Calculations on the monoclinic NaCr₂S₄(110) surface (P2/m, #10) (11.9 Å thick film) with PBE yield a mean nearest-neighbour distance of 2.382 Å, a film thickness measured between the outermost atomic centers of 10.93 Å and a minimum distance between any two atoms of 2.195 Å. With LDA, we obtain for a N atom occupying an O lattice site (4-fold site) in rhombohedral ordered In₀.₅Al₁.₅O₃ (R3, #146) (N doping level: 8.33%) a net spin magnetisation per cell of 1 μB and a largest single-site spin moment (m_max) of 0.605 μB. Calculations on the (001) surface of PdPtTe2 (C2/m) (6.8 Å film) with PBE yield a surface energy γ of 0.52 J m-2. Calculations on the (11-20) surface of Cd2AsCl (R3m) (4.4 Å film) with PBE+D3(BJ) yield a conduction band minimum below the vacuum level of 3.50 eV.